At the DFT (r2SCAN) level, TiAuAl (P63/mmc) shows a density of 9.19 g/cm³, an energy above competing phases of -33 meV/atom, a cohesive energy of 4.46 eV/atom and a states at Fermi level of 0.57 per eV per atom. According to r2SCAN+rVV10, AsCd2I3Zn (No. 6) has a lattice thermal conductivity in its best direction at 300 K by the Boltzmann equation in r2SCAN of 0.79 W/(m K). According to strained cells' stresses (r2SCAN), Re3Se8TlW3 (No. 146) (temperature: 900, bands: hse06, carriers: electrons, doping: 19) has a longitudinal modulus, as AMSET was given it of 104 GPa. According to DFT (r2SCAN), AsMn3 (No. 82) has a volume of 15 Å³/atom.